Computed values

Q: What does PBEsol give for the neutral Pd vacancy (site 4 of 5) in Cr-Pd-Ag compound CrPd14Ag (P4/mmm, No. 123) (32-atom simulation cell)?
A: The density of states within about 0.4 eV of the Fermi energy is 1.348 states/eV per atom, the spin polarization around the Fermi energy is 19.53 %, the total spin moment m_s of the cell is 4.205 μB and the maximum local spin moment is 2.794 μB.

Q: What does HISS give for a (100)-oriented surface of barium chromium sulfide BaCrS2 (P4/nmm, No. 129) (d_slab = 9.1 Å) (remark: doubtful)?
A: The electron affinity χ is 2.4 eV.

Q: What does LDA give for SrHI (P4/nmm)?
A: The calculated E_gap is 3.1 eV.

Task: estimate the r2SCAN result for the neutral Ga vacancy in Mn-Zn-Ga compound Mn2ZnGa (P4/mmm, No. 123) (32-atom cell, μ_i = μ_i(pure element)).
Answer: energy of formation 2.1 eV